Computed values

We ran LDA+U+SOC on lead ferrotantalate (Pb2FeTaO6) (No. 87) (remark: not the ground state) and found that its calculated E_gap is 1.36 eV.
When MoAu5 (No. 38) is calculated with PET-OMat-S (machine-learned potential), the average volume per atom is 17.5 Å^3/atom.